When TaZrTe4 (tantalum zirconium telluride) in P2/m is calculated with r²SCAN+rVV10, the density is 7.522 g/cm³, the mean distance to the nearest neighbour is 2.824 Å, the lattice constant a is 6.635 Å, the lattice constant b is 3.824 Å, the lattice constant c is 6.808 Å and the β of the conventional cell is 90.07 °. When InSb3SeTe5 in Cm is calculated with PBE+D3(BJ), the density is 6.596 g/cm³, the mean distance to the nearest neighbour is 2.842 Å, the lattice constant a is 15.10 Å, the lattice constant b is 4.161 Å, the lattice constant c is 9.641 Å and the β of the conventional cell is 95.69 °. We ran DFT (PBEsol) on Hf3Sn intermetallic in Fm-3m and found that its density is 13.08 g/cm³, its mean distance to the nearest neighbour is 2.999 Å, its lattice constant a is 6.926 Å and its mean distance from the Hf site to its 8 nearest neighbours is 2.999 Å. We ran r2SCAN meta-GGA on ThCu2Si2 (thorium copper silicide) in P4/nmm and found that its density is 8.323 g/cm³, its mean distance to the nearest neighbour is 2.543 Å, its lattice constant a is 4.128 Å, its lattice constant c is 9.727 Å and its mean distance from the Si site to its first shell of neighbours is 2.405 Å. When AlBiLuScO6 in R3 is calculated with DFT (PBE), the density is 7.338 g/cm³, the mean distance to the nearest neighbour is 2.043 Å, the lattice constant a is 5.533 Å and the lattice constant c is 14.13 Å. When TiZrN2 in P-6m2 is calculated with DFT (PBEsol), the density is 6.574 g/cm³, the mean distance to the nearest neighbour is 2.175 Å, the lattice constant a is 3.046 Å, the lattice constant c is 5.252 Å and the mean distance from the Ti site to its 6 nearest neighbours is 2.154 Å. We ran PBE+D3(BJ) on BiCaS2F in P4/nmm and found that its density is 5.212 g/cm³, its mean distance to the nearest neighbour is 2.510 Å, its lattice constant a is 3.925 Å, its lattice constant c is 13.74 Å and its mean distance from the Ca site to its 4 nearest neighbours is 2.367 Å. We ran DFT (PBEsol) on CaCdF4 (calcium cadmium fluoride) in Cmmm and found that its density is 4.094 g/cm³, its mean distance to the nearest neighbour is 2.226 Å, its lattice constant a is 7.207 Å, its lattice constant b is 7.284 Å, its lattice constant c is 3.531 Å and its mean distance from the Cd site to its 6 nearest neighbours is 2.236 Å. We ran DFT (PBEsol) on Ni3Mo3Ge2Si in P-6 and found that its density is 9.045 g/cm³, its mean distance to the nearest neighbour is 2.378 Å, its lattice constant a is 5.973 Å, its lattice constant c is 3.787 Å and its mean distance from the Ni site to its 12 nearest neighbours is 2.633 Å. We ran DFT (PBEsol) on LaTaO4 (lanthanum tantalum oxide) in P2/c and found that its density is 7.835 g/cm³, its mean distance to the nearest neighbour is 2.006 Å, its lattice constant a is 5.298 Å, its lattice constant b is 5.669 Å, its lattice constant c is 5.458 Å and its β of the conventional cell is 97.06 °. We ran DFT (PBEsol) on KEuAu2As2 (potassium europium gold arsenide) in P-3m1 and found that its density is 8.225 g/cm³, its mean distance to the nearest neighbour is 2.801 Å, its lattice constant a is 4.362 Å, its lattice constant c is 9.002 Å and its mean distance from the Au site to its 3 nearest neighbours is 2.519 Å. We ran DFT (PBE) on SnNiP2O8 in C2/m and found that its density is 4.373 g/cm³, its mean distance to the nearest neighbour is 1.622 Å, its lattice constant a is 8.024 Å, its lattice constant b is 5.312 Å, its lattice constant c is 6.547 Å and its β of the conventional cell is 91.50 °. We ran DFT (PBE) on PbRuO3 (lead ruthenium oxide) in Pm-3m and found that its density is 9.306 g/cm³, its mean distance to the nearest neighbour is 2.161 Å, its lattice constant a is 3.991 Å and its mean distance from the Pb site to its 12 nearest neighbours is 2.822 Å. We ran DFT (PBEsol) on SnGeC3 in R3m and found that its density is 6.059 g/cm³, its mean distance to the nearest neighbour is 1.813 Å, its lattice constant a is 3.262 Å, its lattice constant c is 40.58 Å and its mean distance from the C site to its 4 nearest neighbours is 1.937 Å. When ordered NiSe0.5S0.5 in P-6m2 is calculated with DFT (PBEsol), the density is 6.887 g/cm³, the mean distance to the nearest neighbour is 2.391 Å, the lattice constant a is 3.524 Å, the lattice constant c is 5.122 Å and the mean distance from the Ni site to its 6 nearest neighbours is 2.404 Å. When Sr2TiSnO6 in P4/mmm is calculated with DFT (PBE), the density is 5.556 g/cm³, the mean distance to the nearest neighbour is 2.147 Å, the lattice constant a is 4.036 Å, the lattice constant c is 8.034 Å and the mean distance from the Ti site to its 6 nearest neighbours is 1.990 Å.